compound & space group & system & method & remark & resistivity from phonons at 300 K (in the basal plane) [μΩ cm] & resistivity from phonons at 300 K (along c) [μΩ cm] & electron-phonon coupling constant λ & electrons' mean free path at 300 K [nm] & expt. \\
\hline
intermetallic NbTaMo$_{4}$ & P3m1, No. 156 & - & r2SCAN & - & 4.796 & 5.866 & 0.247 & 17.74 & - \\
Y$_{3}$CuSi$_{2}$Al$_{3}$ & P-62m, No. 189 & at the lattice parameters of Y$_{3}$CuGa$_{2}$Al$_{3}$ & PBEsol & - & 34.56 & 55.91 & 0.403 & 5.644 & - \\
zinc lanthanum nickel arsenide ZnLaNi$_{2}$As$_{2}$ & P-3m1, No. 164 & at the lattice parameters of MgLaNi$_{2}$As$_{2}$ & r2SCAN & - & 83.64 & 98.01 & 0.839 & 2.533 & - \\
intermetallic Sc$_{2}$NiAg & P4/mmm, No. 123 & - & r2SCAN & - & 20.42 & 20.73 & 0.487 & 4.679 & - \\
intermetallic TiPt$_{2}$Cu & I4/mmm, No. 139 & - & r2SCAN & - & 16.23 & 5.593 & 0.191 & 12.48 & - \\
intermetallic SrMgGa$_{4}$ & P6/mmm, No. 191 & - & r2SCAN & - & 21.65 & 58.49 & 1.110 & 4.134 & - \\
aluminum silicide Al$_{5}$Si & P-62m, No. 189 & - & r2SCAN & - & 5.358 & 4.913 & 0.701 & 10.92 & - \\
intermetallic TiMoAu & P4/nmm, No. 129 & at the lattice parameters of TiNbAu & PBEsol & - & 18.71 & 25.01 & 0.295 & 7.717 & - \\
Pt2Ge & I4/mmm & - & r2SCAN & - & 6.980 & 4.534 & 0.275 & 23.73 & - \\
body-centered cubic W & - & +1% [111] uniaxial strain & PBEsol & - & 5.173 & 5.237 & 0.300 & 17.15 & unstrained W (Im-3m): resistivity 5.51 μΩ cm (wire-table value), electron–phonon coupling constant 0.29 (empirical value); unstrained W (bcc, Im-3m): resistivity 5.6 μΩ cm \\
strontium germanide SrGe$_{2}$ & R-3m, No. 166 & - & PBEsol & doubtful & 50.20 & 24.69 & 0.117 & 17.03 & - \\
HfTiMoZn & P4mm & - & PBEsol & - & 27.08 & 43.91 & 0.569 & 3.533 & - \\
intermetallic Ru$_{2}$CuNi & P4mm, No. 99 & at the lattice parameters of Ru$_{2}$PtNi & PBEsol & - & 14.82 & 22.38 & 0.452 & 4.415 & - \\
Si$_{3}$C & P3m1, No. 156 & - & PBEsol & - & 34.50 & 67.03 & 0.605 & 5.275 & - \\
scandium selenide ScSe & P-6m2, No. 187 & - & r2SCAN & - & 72.66 & 100.6 & 0.899 & 1.611 & - \\
intermetallic Mg$_{2}$Sn & P6$_{3}$/mmc, No. 194 & at the lattice parameters of Mg$_{2}$Ga & PBEsol & - & 6.718 & 7.576 & 0.422 & 14.76 & - \\